Computed values

Crystal  Theory  Remark  Enthalpy change at 298 K from the separated reactants to the singlet activated complex of step 2 of 2 [kJ/mol]
gas-phase addition of HCOOH to WO2Cl2 to form WO(HCOO)(OH)Cl2  ωB97M-V//ωB97X-D3(BJ)  not checked against measurements; part of the path wasn't followed, so the barrier may be higher  -34.8